{"formula": "Fr2RbBiH3F3", "sg": "Fmm2", "xc": "HSE", "remark": "doubtful: the cell and its end members may not have kept one structure", "ΔH_mix relative to Fr2RbBiF6 (Fm-3m) and Fr2RbBiH6 (Fm-3m) [meV atom⁻¹]": 7.958}